Calculated properties

[r²SCAN] cubic CoNi₇ in Fm3̄m, #225: density of states within about 0.4 eV of the Fermi level = 1.034 states/eV per atom, spin polarisation near the Fermi level = -73.44 %, largest spin moment on one atom = 1.958 μB
[HSEsol] SrTiNiAs2 in I-4m2 (remark: doubtful): theoretical smallest direct gap = 0.588 eV
[PBEsol+DMFT] Sc3PdO in Cmcm, neutral Sc vacancy (15-fold site), 30-atom cell: largest lasting moment of a d shell in the paramagnet = 0.012 μB, largest instantaneous moment of a d shell = 0.775 μB
[GGA-PBEsol] cubic YTiF₆ in Fm3̄m, #225: volume = 17.5 Å³/atom
[rev-vdW-DF2] hexagonal MoSeTe in P6₃mc, #186, two-dimensional crystal, 2 monolayers (remark: doubtful): hole mass (harmonic mean over directions) = 1.784 m_e
[HSE] tetragonal Nb₅VW₄ in P4/mmm, #123, (101) surface plane, slab thickness = 12.5 Å: density of states within about 0.2 eV of the Fermi level = 0.720 states/eV per atom
[PET-OMat-S (machine-learned potential)] monoclinic MgMnBi₂S₄Cl₂ in C2/m, #12 (remark: not the ground state): lowest optical phonon at the zone centre (negative if imaginary) = 34.42 cm⁻¹
[vdW-DF3-opt1] trigonal Ca₃Cu₆As₃Sb₂P in P31m, #157 (remark: doubtful: it includes the strain energy of another functional's geometry): energy of mixing from CaCu2AsSb and CaCu2AsP in the P3m1 structure = 3.569 meV/atom
[GGA-PBEsol] Ag5Pb2O6 in P-31m, In substituting for Pb, 1 in 4: density of states within about 0.4 eV of the Fermi level = 0.077 states/eV per atom
[rMS-RPBEl] tetragonal Au₂GaSb in I4̄2d, #122, (110) surface plane, slab thickness = 8.0 Å: theoretical band gap = 0.00 eV
[GGA-PBEsol] cubic Ba₃Pd₄Zn₄ in I4̄3m, #217: formation energy = -0.47 eV/atom
[N12] SnS2 in I41/amd, Re substituting for Sn, 1 in 8 (remark: doubtful: the moment doesn't fit the electron count, so bands are partly filled on this k-mesh): net spin moment of the cell = 2.333 μB, largest spin moment on one atom = 1.298 μB
[HSEsol] hexagonal close-packed Ru, (101̄1) surface plane, slab thickness = 4.1 Å: density of states within about 0.2 eV of the Fermi level = 0.858 states/eV per atom
[r²SCAN] tetragonal W₂Co in I4/mcm, #140, (101) surface plane, slab thickness = 7.4 Å: density of states within about 0.2 eV of the Fermi level = 0.992 states/eV per atom
[HSE] rhombohedral In₄N₂PAs in R3m, #160, C substitutional on N (CN) (site 2 of 2), 1 of 8 replaced: density of states within about 0.4 eV of the Fermi level = 0.082 states/eV per atom
[WC] TiV7O16 in P1 (remark: doubtful: it includes the strain energy of another functional's geometry): energy of mixing from TiO2 and VO2 in the Pbca structure = 9.813 meV/atom
[OFR2] hexagonal Mn₅Rh in P6̄2m, #189, (101̄0) surface plane, slab thickness = 11.3 Å: work function = 4.32 eV
[LDA] tetragonal KRbLi₂Te₂ in P4mm, #99: theoretical band gap = 2.41 eV
[r²SCAN] tetragonal Ti₂CoZn in P4/mmm, #123: density of states within about 0.2 eV of the Fermi level = 0.872 states/eV per atom, mean Fermi velocity = 2.663 10⁵ m/s
[GGA-PBEsol] rhombohedral CaCr₂HfO₆ in R3, #146, Mn substitutional on Cr (MnCr) (site 1 of 2), 1 of 8 replaced: substitution energy = 1.04 eV
[r²SCAN] tetragonal Y₅PtTe₄ in I4/mmm, #139: volume = 28.4 Å³/atom
[SOGGA] TiPdP, thin film exposing the (001) face, ~11 Å thick, indexed on the ordered crystal's axes, outermost Ti replaced by Zr: density of states within about 0.2 eV of the Fermi level = 0.739 states/eV per atom
[SevenNet-0 (machine-learned potential)] rhombohedral Y₂Co₁₇, neutral Co vacancy (VCo) (10-fold site), supercell of 38 atoms, under cobalt-rich conditions: formation energy = 1.22 eV
[DD-r²SCANH] orthorhombic AlPS₂Se₂ in P222, #16: theoretical widest gap near the Fermi level = 3.302 eV, theoretical gap between filled and empty levels = 3.302 eV